At the DFT-PBEsol level, LiMg2N3Sr2 [P63/mmc] shows an isochoric thermal pressure coefficient γ_V at 300 K calculated with PBEsol of 3.89 MPa/K.
According to DFT-PBEsol, BeCN2 [I-4m2] has an isochoric thermal pressure coefficient γ_V at 300 K calculated with PBEsol of 1.24 MPa/K.
At the DFT-PBEsol level, BePt3Sc3Si2 [P-62m] shows an isochoric thermal pressure coefficient γ_V at 300 K calculated with PBEsol of 4.16 MPa/K.
According to DFT-PBEsol, wolframite-type GaNbO4 has an isochoric thermal pressure coefficient γ_V at 300 K calculated with PBEsol of 3.38 MPa/K.